Calculated properties

At the r²SCAN+rVV10//rev-vdW-DF2 level, the reaction Ir(CH2CHCHCH2)(Cp)* → Ir(CH2CHCHCH2)* + (Cp)* on Ir(211) precovered with 7.7 NH per nm² (1.82 nm² cell) (remark: the same calculation in rev-vdW-DF2 missed its lab check on clean surfaces' barriers; the clean surface was searched harder than the layer; the clean surface's value is doubtful) shows a ΔEa,app (covered − clean), with gas-phase reference states of 3.58 eV.

At the RPBE//rev-vdW-DF2 level, the dissociation of adsorbed HCOOH into adsorbed HCOO and H on PF3-precovered Rh(111) (3.0 PF3 per nm²) (1.01 nm² cell) (remark: the clean surface's value is doubtful) shows a ΔEa,app (covered − clean), with gas-phase reference states of 0.15 eV.